DFT results

BEEF-vdW on rev-vdW-DF2 geometries run on bare Cu(111), ordered monolayer of the sulfonic acid C10H5F17O3S (R-SO3H → RSO3* + ½ H2, R = 1H,1H,2H,2H-perfluorodecyl) (remark: not checked against measurements; a small difference, which magnifies errors) finished: reaction energy per added molecule (on going from 2.60 to 3.04 per nm², negative if favourable) = -1.9 eV, reaction energy per added molecule (on going from 3.04 to 3.64 per nm², negative if favourable) = -1.9 eV
r²SCAN + T-matrix and Boltzmann transport run on w-AlN, chromium-for-aluminum substitution, charge +1, 2 unpaired electrons, no free-carrier scattering, 1e20 defects/cm³ (remark: this method missed its lab check on dopants that give free carriers; the defect's scattering is probably a little low; leaves out scattering by the defect's spin or reorientation) finished: lattice thermal conductivity at 300 K (perpendicular to c) = 216 W/(m K), lattice thermal conductivity at 300 K (along c) = 199 W/(m K)
PBEsol (partly with r²SCAN force constants) + T-matrix and Boltzmann transport run on zinc-blende GaAs, antimony-for-gallium substitution, charge +1, 1 unpaired electron, no free-carrier scattering, 1e20 defects/cm³ (remark: the same calculation in r2SCAN missed its lab check on dopants that give free carriers; the defect's scattering is probably a little low; leaves out scattering by the defect's spin or reorientation; from a small supercell, whose images affect the defect strongly) finished: mean phonon-defect scattering rate (0.5 THz) = 0.19 ns⁻¹, mean phonon-defect scattering rate (1 THz) = 7.0 ns⁻¹, mean phonon-defect scattering rate (1.5 THz) = 140 ns⁻¹, mean phonon-defect scattering rate (2 THz) = 62 ns⁻¹, mean phonon-defect scattering rate (3 THz) = 40 ns⁻¹, mean phonon-defect scattering rate (4 THz) = 14 ns⁻¹
optB88-vdW//r²SCAN+rVV10 run on native-oxide model for ruthenium consisting of a disordered RuO₂ layer on Ru(0001) with 3.8 OH per square nanometre, reaction AcOH → OAc* + H* (by O-H scission; AcOH = acetic acid), 1.57 nm² cell (remark: r2SCAN+rVV10 missed its lab check on barriers; a lower path may exist; its electronic state is in doubt; one patch of a glass that a learned potential made; the saddle may be that of another motion) finished: activation barrier (from the adsorbed state) = 0.50 eV, transition-state energy (relative to the separated reactants) = -0.86 eV
HSE06 ΔSCF on r²SCAN geometries run on MgO (Fm-3m), germanium-for-magnesium substitution, charge 0, atom: O with 5 Mg at 2.02 to 2.13 Å and 1 Ge at 2.23 Å, 2.2 Å from the defect (remark: such values missed their lab check) finished: core-level O 1s binding-energy shift (relative to the perfect crystal) = -0.35 eV
HSE06-D3(BJ)//r²SCAN+rVV10 run on β-Si₃N₄(0001) terminated with 6.0 NH₂/nm² and 6.0 NH/nm², etch step (*N)2(*NH)SiF + MeOH(g) → (*N)2SiF(OCH3)···*NH2 (MeOH adding across the Si-N back bond (to *NH)), 1.50 nm² cell (remark: r2SCAN+rVV10 missed its lab check on barriers) finished: activation barrier (from the adsorbed state) = 1.98 eV, transition-state energy (relative to the separated reactants) = 1.51 eV, reverse barrier = 0.82 eV
r2SCAN meta-GGA run on diamond (C), gold interstitial, in the lowest form on its migration path (remark: this method missed its lab check) finished: lowest principal value of the elastic dipole (positive if it expands the crystal) (charge +1, Fermi level at the valence band top) = 51.3 eV, middle principal value of the elastic dipole (positive if it expands the crystal) (charge +1, Fermi level at the valence band top) = 61.3 eV, highest principal value of the elastic dipole (positive if it expands the crystal) (charge +1, Fermi level at the valence band top) = 104.8 eV
HSE06-D3(BJ)//r²SCAN+rVV10 run on amorphous MoO₃ with 4.1 × 10¹⁴ OH/cm² (model of Mo native oxide), reaction O-H* + Ru(dmbd)(CO)3 → O-Ru(CO)3(dmbd·H)* (Ru(dmbd)(CO)3 = tricarbonyl(2,3-dimethylbutadiene)ruthenium), 1.46 nm² cell (remark: r2SCAN+rVV10 missed its lab check on barriers; a lower path may exist; a structure isn't fully relaxed; its electronic state is in doubt; one patch of a glass that a learned potential made; the path was followed in a higher electronic state) finished: transition-state energy (relative to the separated reactants) = -0.27 eV